{"formula": "oxygen vacancy defect in an amorphous Al2O3 capacitor with top and bottom Ru(0001) electrodes", "case": "3.6 angstrom from the electrode's outer atomic plane at interface no. 2, inside non-crystalline Al2O3, bonding partners 3 Al, 10.5×10¹³ per square centimetre", "xc": "DFT-HSE06", "remark": "one site in one model; run without spin", "shortest distance across the vacancy, Al-Al [Å]": 2.66}